First-principles data

VMoC2 (space group P4/mmm) (on the lattice of VNbC2) was studied in PBE, where its compression modulus equals 258 GPa.
Within rSCAN, CdHg3Zn2O6 (space group P3m1, No. 156) is found to have a volume per atom of 15.2 Å^3/atom.
WTiO4 (space group P2_1/c, No. 14) was studied in PBEsol, where its unit-cell edge length a equals 5.558 Å, its unit cell dimension b equals 4.753 Å, its c equals 5.574 Å, its calculated density equals 7.574 g/cm³, its average nearest-neighbour interatomic distance equals 1.972 Å and its β (conventional cell) equals 118.3 °.
Within PET-OMat-S (machine-learned potential), Ga2AlSbAs2 (space group P3m1, No. 156) is found to have a G_VRH of 33.25 GPa, a Young's modulus E in the Hill approximation of 82.99 GPa, an elastic tensor component C11 of 103.9 GPa, an elastic tensor component C12 of 32.73 GPa, an elastic tensor component C13 of 26.55 GPa and an elastic tensor component C33 of 114.5 GPa.
Pb3ZnS2Se2 (space group Cm) was studied in HSE03, where its theoretical lowest direct bandgap equals 1.848 eV.
Within PBE, IrTiSi2 (space group Pmn2_1, No. 31) is found to have a volume per atom of 15.2 Å^3/atom.
Co2PdGe (space group Fm-3m, No. 225) was studied in SevenNet-l3i5 (machine-learned potential), where its heat of formation equals -0.06 eV atom⁻¹.
IrRhPt6 (space group P-6m2, No. 187) was studied in vdW-DF2, where its theoretical band gap equals 0.00 eV.
Mo4SeTe7 (space group P3m1, No. 156) was studied in rVV10, where its elastic tensor component C33 equals 50.79 GPa, its elastic tensor component C44 equals 15.77 GPa, its Poisson's ratio ν_H in the Hill approximation equals 0.232 and its direction-averaged hole mass m_h (harmonic mean) equals 1.394 m_0.
Within PBE, ZrHfN2 (space group P-6m2) is found to have an in-plane ρλ product of 27.73 10⁻¹⁶ Ω m², a ρ_0λ along c of 6.773 10⁻¹⁶ Ω m², a Poisson's ratio ν_H in the Hill approximation of 0.253, a longitudinal sound velocity v_l (polycrystalline) of 6.629 km/s, a shear sound speed (polycrystalline) of 3.813 km/s and a Debye temperature (elastic) of 552.0 K.
Fe3Cu5 (space group P4mm, No. 99) was studied in EAM (force field), where its compression modulus equals 130 GPa.
Zn2STe (space group P-4m2, No. 115) (-3% (001) biaxial strain) was studied in PBE, where its ΔE vs. the undeformed cell equals 11.15 meV/atom and its mean in-plane stress σ_∥ (positive = tensile) equals -2.446 GPa.